When ring cleavage of surface-bound cyclo[CCCHCHCH] to give the open-chain species CCHCHCHC* on Mo(110) is calculated with harmonic transition-state theory on RPBE//rev-vdW-DF2, the log10 of the forward rate coefficient in s⁻¹ at 200 °C is 4.6, the log10 of the forward rate coefficient in s⁻¹ at 300 °C is 6.2, the log10 of the forward rate coefficient in s⁻¹ at 400 °C is 7.2 and the decadic logarithm of the backward rate coefficient in s⁻¹ at 300 °C is 1.8.
We ran harmonic transition-state theory on RPBE//rev-vdW-DF2 on the reaction Ru(Me-amd)2(CO)2* + O* → Ru(Me-amd)2(CO)* + CO2* on Ru(10-11) (Me-amd: N,N'-dimethylacetamidinate) (remark: only an estimate, as no saddle converged) and found that its log10(k<sub>f</sub>/s⁻¹) at 200 °C, per site at unit coverages is -3.7, its log10(k<sub>f</sub>/s⁻¹) at 300 °C, per site at unit coverages is -0.8, its log10(k<sub>f</sub>/s⁻¹) at 400 °C, per site at unit coverages is 1.3 and its log10(k<sub>rev</sub>/s⁻¹) at 300 °C, per site at unit coverages is 3.3.